We ran r²SCAN on HSE06 geometries on Lu on Hf's site next to Sn on Hf's site in monoclinic HfO2 (P21/c) (charge 0, spin 1/2, about C1 symmetry, nucleus: O with 3 Hf at 2.05 to 2.13 Å, 2.76 Å from the atom with the most spin) (remark: the sign means little, as η is near 1) and found that its oxygen-17 quadrupole coupling constant (QCC) is -0.46 MHz.